Computed values

With PBEsol+D3(BJ), we obtain for a sheet of AsP a valence band maximum below the vacuum level of 5.80 eV.
With HSE06, we obtain for the (001) surface of YCo4Sn6 in I-42m (13.9 Å film) (remark: doubtful: it includes the strain energy of another functional's geometry) a surface energy σ of 1.11 J m⁻².
With vdW-DF2, we obtain for Al substituting for Ga (site 3 of 4) in Ga2AsSb in Pmn21 (1 in 16) (remark: doubtful: it includes the strain energy of another functional's geometry) a substitution energy E_sub of -0.57 eV.
With optB88-vdW, we obtain for ScAgTiSe4 in Imma, #74 a computed bandgap energy of 0.00 eV.
Calculations on Ru2Rh3Pt4 in C2/m, #12 with r2SCAN+SOC yield a near-Fermi-level density of states (DOS, window half-width ≈ 0.2 eV) of 1.197 states/eV per atom.
Calculations on the (110) surface of PtPd4 in I4/m, #87 (8.7 Å thick) with HSE12s (remark: doubtful: it includes the strain energy of another functional's geometry) yield a surface energy σ of 1.50 J m⁻².
Calculations on V15Rh in Pm-3m, #221 with SOGGA yield a near-Fermi-level density of states (DOS, window half-width ≈ 0.4 eV) of 1.435 states/eV per atom.
Calculations on Ti substituting for Sc (site 3 of 5) in Sc5InGaN7 in R3m (6.67% Ti) with HSE06 yield a computed max. energy gap near EF of 1.099 eV and a computed ε(lowest unoccupied) − ε(highest occupied) of 0.000 eV.
With HSE06+D3(BJ), we obtain for a neutral Te-on-Se antisite (site 1 of 3) in Hf3S2Se3Te in Cm (27-atom cell, from the pure elements) (remark: doubtful: it includes the strain energy of another functional's geometry) an energy of formation of 0.80 eV.
With r²SCAN, we obtain for the (10-10) surface of BaTiBi3 in P6_3/mmc, #194 (19.5 Å thick) a near-Fermi-level density of states (DOS, window half-width ≈ 0.2 eV) of 0.558 states/eV per atom.
Calculations on the (010) surface of Mg2AgInS4 in Cm, #8 (8.1 Å thick) with HSE06 yield an E_vac − E_CBM of 3.79 eV.
Calculations on the (11-20) surface of Mg6Ir2Ag in P-3m1 (6.8 Å film) with HISS yield a near-Fermi-level density of states (DOS, window half-width ≈ 0.2 eV) of 0.389 states/eV per atom.